With transition-state theory on r²SCAN+rVV10 (no better than guessing on published processes), we obtain for the initial uptake of MoCl5 after the inhibitor benzenethiol (100 Pa; a full layer wherever it stays) on bare Mo(110) vs. amorphous Si₃N₄ (4.3 nm⁻² NH₂, 4.3 nm⁻² NH) (under 10 Pa of precursor) (remark: this method missed its lab check on sticking probabilities; first steps on ideal surfaces, not a film's selectivity; one patch of a glass that a learned potential made; the slab has a lower form; this approach missed its lab check on selectivity; uptake on Mo(110) may be too high; uptake on Si3N4 may be too high) a log10(R_Mo(110)/R_Si₃N₄) for uptake at 250 °C of 0.0 and a log10(R_Mo(110)/R_Si₃N₄) for uptake at 400 °C of 0.1.